Compound & Space group & System & Method & Remark & Result & observed \\
\hline
Y$_{2}$MgSe$_{4}$ & Fd$\bar{3}$m, no. 227 & - & HSE06 hybrid DFT & - & electronic contribution to the dielectric constant 5.44; n 2.33; birefringence 0.000; sub-bandgap reflectance 0.160; electronic polarizability 27.7 Å³ per formula unit & - \\
tellurobismuthite (Bi$_{2}$Te$_{3}$) & - & - & r2SCAN+rVV10 & without LO-TO splitting & highest optical phonon frequency at Γ 146 cm⁻¹ & highest zone-centre phonon = 134 cm⁻¹ (single crystal, 298 K, A1g Raman mode, bulk, Raman spectroscopy) \\
Gd$_{5}$V$_{2}$O$_{12}$ & C2, no. 5 & - & HSE06 hybrid DFT & - & electronic contribution to the dielectric constant 4.35; n 2.09; birefringence 0.167; sub-bandgap reflectance 0.124; electronic polarizability 31.8 Å³ per formula unit & - \\
BiMg$_{2}$SbO$_{6}$ & R3, no. 146 & - & r2SCAN meta-GGA & - & band center of the strongest IR absorption 362 cm⁻¹; intensity of the strongest IR band 1861 km/mol; summed IR intensity ΣI_IR 8600 km/mol; highest LO frequency of the IR-active modes 685 cm⁻¹ & - \\
ZrSeS & P3m1 & holes & HSE06 + SOC & - & thermoelectric power (TEP) at room temperature with doping of 1e+18 per cubic centimetre 450 μV/K; thermoelectric power (TEP) at room temperature with doping of 1e+19 per cubic centimetre 263 μV/K; thermoelectric power (TEP) at room temperature with doping of 1e+20 per cubic centimetre 126 μV/K; thermoelectric power (TEP) at room temperature with doping of 1e+21 per cubic centimetre 38 μV/K & - \\
NiTi$_{3}$V$_{2}$(PO$_{4}$)$_{6}$ & R3, no. 146 & temp. 600 K & r2SCAN+U & - & phonon frequency below which 50% of the heat is carried 57 cm⁻¹; phonon frequency below which 90% of the heat is carried 180 cm⁻¹ & - \\
MgB$_{2}$O$_{4}$ & C2/c, no. 15 & temp. 600 K & r2SCAN meta-GGA & - & median MFP of heat-carrying phonons 10 nm; median group velocity of heat-carrying phonons 5.2 km s⁻¹; median lifetime of heat-carrying phonons 1.8 ps & - \\
Rb$_{2}$UO$_{2}$Cl$_{4}$·2H$_{2}$O & P$\bar{1}$, no. 2 & mobile holes (h⁺) & r2SCAN + SOC & The holes are so heavy that they may hop rather than move in bands, which the calculation assumes & thermoelectric power (TEP) at room temperature with doping of 1e+18 per cubic centimetre 687 μV/K; thermoelectric power (TEP) at room temperature with doping of 1e+19 per cubic centimetre 489 μV/K; thermoelectric power (TEP) at room temperature with doping of 1e+20 per cubic centimetre 292 μV/K; thermoelectric power (TEP) at room temperature with doping of 1e+21 per cubic centimetre 100 μV/K & - \\